Simulation summary

Task: estimate the r2SCAN result for a neutral Te-on-S antisite (site 6 of 7) in Mo2V2S7Te (space group P3m1) (36-atom cell) (remark: doubtful).
Answer: density of states within about 0.4 eV of the Fermi level 0.206 states/eV per atom

Task: estimate the HSE06 result for the point defect Ti<sub>Zr</sub> in tetragonal Zr<sub>2</sub>PdSb<sub>3</sub> (space group P-4m2) (12.5% Ti doping).
Answer: density of states within about 0.4 eV of the Fermi level 0.389 states/eV per atom

Task: estimate the PBEsol result for the point defect Cu<sub>Ni</sub> (next to 4 Mo and 8 Pt) in monoclinic MoPt<sub>4</sub>Ni<sub>3</sub> (space group C2/m) (substituted fraction x = 1/12) (remark: doubtful: it relaxed to a cell whose proportions differ from the given one's by over 8%).
Answer: density of states within about 0.4 eV of the Fermi level 1.342 states/eV per atom, spin polarisation near the Fermi level -8.06 %, net spin moment of the cell 2.08 μB and largest spin moment on one atom 0.231 μB

Task: estimate the r2SCAN+D3(BJ) result for the neutral point defect Va<sub>V</sub> (15-fold site) in hexagonal V<sub>5</sub>P<sub>3</sub> (space group P6<sub>3</sub>/mcm) (calculated in a cell of 32 atoms).
Answer: density of states within about 0.4 eV of the Fermi level 0.788 states/eV per atom

Q: What does LDA give for the point defect Zr<sub>Ca</sub> in monoclinic CaRuZn (space group C2/m) (substituted fraction x = 1/12)?
A: The density of states within about 0.4 eV of the Fermi level is 0.684 states/eV per atom.

Task: estimate the PBEsol result for tetragonal SrPtCuAs<sub>2</sub> (space group P4/nmm).
Answer: density of states within about 0.4 eV of the Fermi level 0.275 states/eV per atom

Q: What does PBEsol give for the point defect Si<sub>In</sub> in CsCl-type RhIn (substituted fraction x = 1/16)?
A: The density of states within about 0.4 eV of the Fermi level is 0.532 states/eV per atom.

Task: estimate the PBEsol result for the point defect Cu<sub>Rh</sub> (site 2 of 3) in orthorhombic La<sub>2</sub>Rh<sub>4</sub>AgAs<sub>3</sub> (space group C222) (substituted fraction x = 1/12).
Answer: density of states within about 0.4 eV of the Fermi level 0.567 states/eV per atom